First-principles data

Meep, on r2SCAN with the gap of HSE06 run on tetragonal BaPbTi2O6 in No. 107, gap: HSE06, wavelength: 215, period: 87, width: 26, height: 130 finished: polarization contrast ratio of the wire grid at a wavelength of 215 nm = 37.9 dB, wire grid polariser transmission at 215 nm = 37 %
DFT (PBEsol) run on rhombohedral ZrMoC2 in No. 166 finished: calculated E_g = 0.00 eV
r2SCAN meta-GGA run on Mg3Al2Si3O12 garnet finished: bulk elastic modulus = 175 GPa; vs expt.: bulk modulus 169.8 GPa (pyrope, 298 K, isothermal, Reuss, from equation of state)
r2SCAN meta-GGA run on orthorhombic GdMnNi2Cu2 in No. 44 finished: bulk elastic modulus = 127 GPa
r2SCAN+rVV10 run on trigonal KPrSnTe3 in No. 156 finished: density = 5.24 g/cm3, energy relative to competing phases = 29 meV/atom
r2SCAN+U with independent particles and HSE06's gap run on rhombohedral Ag2CoFeO4 in No. 166, gap: HSE06, wavelength: 193, thickness: 500 finished: α(193 nm) = 127.71 per μm, theoretical maximum solar cell efficiency for a film 500 nm thick = 7.0 %, ion-clamped dielectric constant within the independent-particle approximation (IPA) = 6.80
HSE06 hybrid DFT run on orthorhombic SrV3O9 in No. 20 finished: calculated E_g = 1.55 eV
r2SCAN+rVV10 run on cubic LiZr4Rh4Cu3Sn4 in No. 215 finished: magnetic moment = 0.00 Bohr magnetons per atom